According to PBEsol, a free-standing 0.58 nm diameter [111] nanowire of Pt [#225] (periodic cell containing 12 atoms) (remark: not checked against measurements) has an energy ΔE above the bulk crystalline phase (T = 0 K) of 1.650 eV per atom and an excess energy per unit nominal surface area at 0 K of 2.56 J/m^2.

At the scalar-relativistic Hartree-Fock level, an isolated pair of neutral O and Xe atoms (lowest electronic state found, relative to the separate atoms) (remark: not checked against measurements) shows a V(r = 1.8 Å) of 3.358 eV, a V(r = 2 Å) of 2.811 eV, a V(r = 2.2 Å) of 1.664 eV, a V(r = 2.4 Å) of 0.940 eV, a V(r = 2.6 Å) of 0.514 eV and a V(r = 2.8 Å) of 0.274 eV.

According to r2SCAN + T-matrix and Boltzmann transport, Fe on C's site in 4H-SiC [P63mc] (4H polytype, quasi-cubic (k) C site, neutral, Fe relaxed off the site, like an interstitial beside a vacancy, averaged over directions) (remark: this method missed its lab check; rough, as it's largely extrapolated to long waves) has a lattice thermal conductivity at 300 K for a defect concentration of 1 × 10²¹ cm⁻³ of 60.2 W m-1 K-1.

At the ωB97M-V//ωB97X-D3(BJ) level, gaseous RuOBr2⁻ (anion of: dibromooxoruthenium) shows a GS spin multiplicity of 2.

At the optB88-vdW//r2SCAN+rVV10 level, the reaction MoOCl4 → MoOCl3* + Cl* on TiN(100) (clean surface) (1.16 nm² supercell) (remark: r2SCAN+rVV10 missed its lab check on barriers; other bonds change too) shows a transition-state energy relative to the separated reactants of -4.76 eV.

At the PBEsol with spin-orbit coupling level, α-In₂Se₃-like monolayer Ga₂Se₃ (biaxially strained by -4%, initialized in a polar state and then relaxed, six-coordinate metal layer above the four-coordinate one) (remark: not checked against measurements) shows a VBM with respect to the top-side vacuum level (at 0.23 of the way from Γ to M) of -5.606 eV and a lowest conduction-band energy referred to the vacuum above (at 0.96 of the way from the zone centre to M) of -4.767 eV.

At the PBE0-D3(BJ) level, the gas-phase reaction Co(CO)2(NO)(thf) → Co(CO)(NO)(thf) + CO (thf: tetrahydrofuran) shows a Co-C internuclear distance to the outgoing ligand in the undissociated reactant of 1.803 Å, a total Wiberg-Mayer bond order to the leaving ligand of 0.76, a relaxed stretching force constant of the bond being broken of 230 N/m, a Σq_Bader over the atoms of the leaving ligand, reactant state of -0.21 e and a vertical electronic dissociation energy (unrelaxed fragments) of 170 kJ mol⁻¹.

According to transition-state theory on HSE06-D3(BJ)//r2SCAN+rVV10, the reaction O-H* + MoO2Cl2 → O-MoO2Cl* + HCl at a full inhibitor layer of pivalic acid (bound by tBuCOOH + OH* → C5H9O2* + H2O; 3.6 per nm²) on amorphous Al₂O₃ film surface with an areal OH density of 7.2/nm² (A = 1.11 nm², P = 10 Pa) (remark: not checked against measurements; a higher saddle may lie on the way; from a constrained structure, not a true saddle; one patch of a glass that a learned potential made; other bonds change too; the slab has a lower form; the true top may be higher; with estimated vibrations) has a log10 of the net rate per site in s⁻¹ at 250 °C, for this reaction in the absence of competing ones of -24.4, a log10 of the net rate per site in s⁻¹ at 400 °C, for this reaction in the absence of competing ones of -19.0 and a log10 of the net rate per site in s⁻¹ at 550 °C, for this reaction in the absence of competing ones of -15.5.

At the r2SCAN level, an O atom (bonded to 3 In and 1 Zn; 3.16 Å from the defect) at an O vacancy holding one H (charge +1; as H on metal; the missing O was bonded to 1 In and 2 Zn; nearest metals Zn at 2.0 Å, Zn at 2.2 Å, In at 2.5 Å, Zn at 3.0 Å and In at 3.1 Å) in amorphous In-Ga-Zn oxide (In:Ga:Zn = 2:1:3) (remark: not checked against measurements; a learned potential made the glass; without the cell's charged background, about 0.2 eV higher per unit of positive charge; with the core hole its sign may differ) shows an initial-state O 1s core-level binding energy shift relative to the O average in the defect-free film of -0.06 eV and an initial-state O 1s core-level binding energy shift relative to the same atom in the defect-free structure of 0.53 eV.

According to rev-vdW-DF2, ScCl₃ (scandium chloride) [#148] (remark: not checked against measurements; has imaginary modes) has a harmonic formation free energy at 200 °C relative to solid Sc and gaseous Cl₂ at 1 bar of -2.018 eV per atom, a harmonic formation free energy at 300 °C relative to solid Sc and gaseous Cl₂ at 1 bar of -1.959 eV per atom and a harmonic formation free energy at 400 °C relative to solid Sc and gaseous Cl₂ at 1 bar of -1.902 eV per atom.

According to rev-vdW-DF2, the reaction SiF* + H* → HF* + Si* on Ru/Si-terminated CsCl-type RuSi(110) has a F-Si bond length in the transition state (breaking bond) of 2.00 Å, a r(F···H) of the newly forming bond in the transition structure of 1.15 Å, a ν_imag of the transition state (magnitude, slab frozen) of 851 cm⁻¹, a net Bader charge on the adsorbate in the activated complex of 0.38 e and a ZPE difference between transition state and initial state of -0.08 eV.

At the ωB97M-V//PBE0-D3(BJ) level, the gas-phase reaction BH2(NMe2) → BH + HNMe2 (remark: not checked against measurements) shows an enthalpy change of the reaction at 298 K of 511.4 kJ mol⁻¹, a ΔG (298 K, 1 bar) of 466 kJ mol⁻¹, a ΔG (500 K, 1 bar) of 434 kJ mol⁻¹ and a ΔG (700 K, 1 bar) of 403 kJ mol⁻¹.

At the harmonic transition-state theory on optB88-vdW//rev-vdW-DF2 level, the reaction CHNH* → CH* + NH* on Ni-terminated δ-Ni2Si(100) (axes b < a < c) (remark: the same calculation in rev-vdW-DF2 missed its lab check on barriers) shows a base-10 logarithm of the forward reaction rate constant in s⁻¹ at 200 °C of -1.9, a base-10 logarithm of the forward reaction rate constant in s⁻¹ at 300 °C of 0.7, a base-10 logarithm of the forward reaction rate constant in s⁻¹ at 400 °C of 2.6 and a base-10 logarithm of the per-site reverse rate constant in s⁻¹ at 300 °C and unit coverages of 4.5.

At the r2SCAN ΔSCF on r2SCAN+rVV10 geometries level, a C atom (in C2H3O2; bonded to 3 H and C) of reacted acetic acid (split into C2H3O2 (on Hf) and H (on O)) on hydroxylated monoclinic HfO2(001), with 7.6 bridging OH per nm² (coverage 0.95 per nm²) (remark: not checked against measurements; other products may be lower) shows a C 1s core-level shift (CLS) from the line of C with bonds to 3 H and to C in gas-phase AcOH of -1.40 eV, a C 1s chemical shift in the initial-state approximation, referenced to carbon bonded to 3 H and one C in the free AcOH molecule of -0.21 eV and a core-hole screening contribution to the C 1s binding energy shift with respect to C bound to 3 H and another C in gaseous AcOH of -1.19 eV.

According to r2SCAN + T-matrix and Boltzmann transport, a H-on-O substitution (HO) in ZnInGaO₄ (zinc indium gallium oxide) [#160] (direction-averaged, ordered crystal model, O site in a 1 Ga/3 Zn coordination shell, defect charge q = +1, N_def = 1×10^20 cm^-3, phonon-electron scattering omitted) (remark: this method missed its lab check on dopants that give free carriers; the real, disordered material conducts heat much less well) has a κ_lat at 300 K with the defects modeled as pure mass disorder of 24.7 W m-1 K-1.

According to LAK on r2SCAN geometries, a Ga atom (bonded to 4 O; 3.20 Å from the defect) at an O vacancy (charge +2; the missing O was bonded to 3 Ga and 1 Zn; nearest metals Ga at 2.1 Å, Ga at 2.3 Å, Ga at 2.8 Å, Zn at 2.9 Å and Ga at 3.1 Å) in amorphous Ga-Zn mixed oxide with a molar Ga-to-Zn ratio of 5:1 (remark: such values missed their lab check; a learned potential made the glass; includes a lasting rearrangement of the glass) has a ⁷¹Ga quadrupole coupling constant (C_Q) of -11.4 MHz.

At the RPBE level, near-interface oxygen vacancy in a-Al₂O₃/a-InGaZnO₄ (0.2 Å into the amorphous InGaZnO4 from interface 1, total charge 0, reaction: the O vacancy + H2 → 2 H on its cations) (remark: one path at one site in one model; not checked against measurements) shows an EIS relative to neutral site + H₂(g) of 0.89 eV and an energy of the reaction-path end point relative to the neutral site and H₂ at infinite separation of 1.50 eV.

According to r2SCAN + spin-orbit coupling, the Rh-In compound RhIn₃ [#136] (r²SCAN geometry) has a vF (Fermi-surface average) of 5.43 ×10⁵ m/s.

At the CCSD(T)//ωB97X-D3(BJ) level, the gas-phase dissociation nOctSH → CH2CH2CH2CH2CH2CH2SH + C2H5 (parent molecule: 1-octanethiol) (remark: not checked against measurements) shows a bond dissociation energy at 0 K of 3.75 eV.

At the HSE06-D3(BJ)//r2SCAN+rVV10 level, the reaction Si2H6(g) → SiH3* + SiH3* (dissociative adsorption; the two halves go to facing atoms of two dimer rows) at whichever two nearby dimer atoms give the lowest path (bare Si and bare Si) on clean Si(001)-(2×1) surface, εxx = εyy = +3.0% (2.51 nm² surface cell) (remark: not checked against measurements; a bare dimer is flat rather than buckled in some state; on this stretched face a flat dimer may be lower) shows a ΔE_rxn from the separated reactants to the product, at the most favourable site found of -2.75 eV.

At the rev-vdW-DF2 level, Ir(211) with adsorbed NHNH (remark: this method missed its lab check) shows an adsorption energy (negative values indicate binding) of -3.04 eV and a formation energy referenced to gas-phase NH₃ and H₂ of 0.21 eV.

According to transition-state theory with Eckart tunneling on CCSD(T)//ωB97X-D3(BJ), the gas-phase silylation YCl3 + Si2H6 → Y(SiH3)Cl2 + SiH3Cl (remark: not checked against measurements; its basis overbinds saddles with such heavy atoms, so the barrier is probably too low) has a log10 of the high-pressure-limit rate constant (cm³ molecule⁻¹ s⁻¹) at 100 °C of -28.9, a log10 of the high-pressure-limit rate constant (cm³ molecule⁻¹ s⁻¹) at 200 °C of -25.7, a log10 of the high-pressure-limit rate constant (cm³ molecule⁻¹ s⁻¹) at 300 °C of -23.7 and a log10 of the high-pressure-limit rate constant (cm³ molecule⁻¹ s⁻¹) at 400 °C of -22.2.

According to PBEsol + a Boltzmann size-effect model, YAu2 [I4/mmm] (averaged over orientations, single crystal with fully diffuse surfaces) (remark: not checked against measurements; its bulk resistivity comes from a calculation that missed its lab check) has a 295 K resistivity of a 5 nm-thick film of 24.6 μΩ·cm, a 295 K resistivity of a 10 nm-thick film of 17.7 μΩ·cm, a 295 K resistivity of a 20 nm-thick film of 13.9 μΩ·cm and a 295 K resistivity of a 50 nm-thick film of 11.6 μΩ·cm.

At the ωB97M-V//ωB97X-D3(BJ) level, gaseous OsH (name: osmium monohydride) (remark: not checked against measurements; a ground state's spin is unsure) shows an electron affinity E(optimized neutral) − E(optimized anion) of 0.76 eV and a vertical electron detachment energy of the anion of 0.75 eV.

According to RPBE//r2SCAN+rVV10, the etch step *RuO3 + *Cl → RuO3Cl(g) (the Ru is an adatom, and takes Cl from the terrace) on Ru(0001) bearing 4.0 terrace Cl per nm² (1.01 nm² surface cell) (remark: not checked against measurements; a structure isn't fully relaxed) has a reaction energy to the most stable adsorbed product state found of 0.80 eV.

At the ωB97M-V//ωB97X-D3(BJ) level, an intermediate of the gas-phase abstraction MoO2I2 + CH3 → MoO2I + CH3I (doublet, with both the old and the new bonds) (remark: not checked against measurements) shows a ΔH_298 with respect to the isolated reactants of -57.5 kJ mol⁻¹.

At the r2SCAN+rVV10 level, the reaction O-GaMe2* + H → O-GaMe(CH2)* + H2 (hydrogen abstraction by a radical; following O-H* + GaMe3 → O-GaMe2* + CH4; the grafted Ga is bonded to one O and one OH of the surface) on α-cristobalite SiO2(101) with 4.9 single silanols per nm² (1.63 nm² cell) shows a ΔZPE (adsorbed reactants → transition state) of -0.06 eV, a ZPE correction to the TS energy (relative to separated reactants) of -0.06 eV and a zero-point energy correction to the reaction energy (separated reactants to separated products) of -0.09 eV.

At the optB88-vdW//r2SCAN+rVV10 level, an inhibitor layer of pyrrole (bound by pyrrole → C4H4N* + ½ H2) on clean W(110) (1.48 nm² supercell) (remark: r2SCAN+rVV10 missed its lab check on layers' densities and losses; the full layer is unfavourable at 200 °C and 100 Pa) shows a saturation uptake per unit area, until sites run out or further molecules gain over 2.0 eV less than the first of 4.7 molecules per nm².

According to r2SCAN on r2SCAN+rVV10 geometries, a surface Si atom (bonded to 2 Ni and Si, and to 2 O of the adsorbate; 0.3 Å above the adsorbate-free surface's top heavy atom) beside reacted O3 (split into O (on Si) and 2 × O (on Ni and Si)) on bare, unpassivated NiSi(010) (space group No. 62, Pnma setting, b shortest) (coverage 0.89 × 10¹⁴ cm⁻²) (remark: the thin slab distorts; the surface is metastable, as it has a lower form; other products may be lower) has an atoms-in-molecules (AIM) charge on Si in the ground state of 1.78 e and a Bader charge on core-ionised Si, counting the hole's positive charge of 1.26 e.

At the r2SCAN + defect scattering theory level, the Al-Ti compound Al₂Ti [#65] (a < b setting) (remark: not checked against measurements) shows a residual resistivity per at.% excess Al in the dilute limit, with Al_Ti antisite defects of 38.4 μΩ·cm.

At the ωB97M(2) with measured sublimation enthalpies level, the reaction MoO2(acac)2(g) + 4/3 O3(g) → Mo(s) + 10 CO(g) + 7 H2(g) (acac: acetylacetonate) (remark: the same calculation in ωB97M-V missed its lab check) shows a heat of reaction at 298 K (ΔH) of -0.60 eV.

According to r2SCAN with a full core hole, an O atom (neighbours Ga at 1.87 Å (which has 4 O), In at 2.04 Å (5 O), In at 2.19 Å (6 O)) in amorphous In-Ga-Zn oxide (In:Ga:Zn = 4:2:3) (defect-free, quenched sample 1, 1 eV broadening, energy scale calibrated to ZnO's measured peak) (remark: such values missed their lab check; a learned potential made the glass) has an O K-edge XANES onset energy at σ = 0.25 Mb of 532.12 eV, a center of gravity of the O K-edge absorption from 528 to 548 eV of 538.48 eV, an oxygen K-edge absorption peak energy (1st of 2 peaks) of 534.3 eV and a position of the 2nd of 2 oxygen K-edge absorption peaks of 537.1 eV.